DFT results

According to PBEsol0, lead hafnium titanium oxide (Pb3HfTi2O9) (space group No. 65) (at 12 gigapascals) has a computed electronic band gap of 3.90 eV.
At the DFT (PBEsol) level, CSi11 (space group No. 156) shows an electronic DOS in a window of about ±0.4 eV centered on the Fermi energy of 0.090 states/eV per atom.
At the DFT (PBE) level, cadmium lead telluride (CdPb2Te3) (space group No. 164) (remark: doubtful: the gap is so narrow that the bands may be inverted) shows an effective mass of electrons of 0.17 m_0.
According to revPBE, yttrium scandium gallium nitride (YSc2GaN4) (space group No. 139) has a formation energy per atom of -1.14 eV atom⁻¹.
According to HSE06 hybrid DFT, ZnHgSeTe (space group P3m1) has a computed minimum direct band gap of 0.178 eV.
At the DFT (PBEsol) level, indium gallium aluminum arsenide (InGaAlAs3) (space group No. 156) shows an isotropic shear modulus μ (Hill approximation) of 34.29 GPa, a Hill Young's modulus EH of 87.36 GPa, an elastic constant C11 of 115.8 GPa, an elastic constant C12 of 41.81 GPa, an elastic constant C13 of 34.38 GPa and an elastic constant C33 of 127.1 GPa.
According to SCAN, α-manganese telluride (space group No. 194) has a highest spin magnetic moment among all atomic sites of 4.218 μ_B. Experiment gives MnTe (P63/mmc) an ordered moment of 5 μB (NiAs type, for Mn).
According to r2SCAN meta-GGA, vanadium niobium oxide (VNbO4) (space group No. 65) ((001) plane strained biaxially by +2%) has a cell parameter a of 6.701 angstrom, a b of 6.811 angstrom, a cell length c of 2.984 angstrom, a theoretical density of 5.069 g/cm3, a ⟨dNN⟩ of 1.999 angstrom and a min. V–1NN distance of 2.005 angstrom.
According to PBE+U, copper indium aluminum oxide (Cu2InAlO4) (space group No. 12) has an average volume per atom of 12.4 Å³ per atom.
At the rigid-ion Morse (force field) level, GeO4Si (space group No. 186) shows an average volume per atom of 18.9 Å³ per atom.
According to DFT (PBE), NaBiS2 (sodium bismuth sulfide) (space group No. 166) ((0001) plane strained biaxially by -1.6%) has an elastic strain energy of 3.942 meV per atom and an average in-plane stress (tensile positive) of -1.555 GPa.
At the DFT (PBEsol) level, Cd2SeTe (space group R-3m) shows an electronic DOS in a window of about ±0.2 eV centered on the Fermi energy of 0.319 states/eV per atom and a mean magnitude of the group velocity on the Fermi surface of 4.770 10⁵ m/s.
At the PET-OMat-S (machine-learned potential) level, CaZnGeSe3 (space group P-6) shows an average volume per atom of 25.5 Å³ per atom.
At the DFT (PBEsol) level, titanium niobium carbide (TiNbC2) (space group No. 166) shows an electronic DOS in a window of about ±0.2 eV centered on the Fermi energy of 0.318 states/eV per atom and a mean magnitude of the group velocity on the Fermi surface of 6.101 10⁵ m/s.
According to r2SCAN meta-GGA, lanthanum chromium germanide (LaCrGe3) (space group No. 194) (FM state) (remark: doubtful: it includes the strain energy of another functional's geometry) has a formation energy per atom of -0.48 eV atom⁻¹.
At the r2SCAN meta-GGA level, Ge3Pt8Si5 (space group No. 6) (+1% [100] uniaxial strain) shows a cell parameter a of 5.720 angstrom, a b of 7.274 angstrom, a cell length c of 6.017 angstrom, a theoretical density of 12.73 g/cm3, a ⟨dNN⟩ of 2.432 angstrom and a min. Ge–1NN distance of 2.498 angstrom.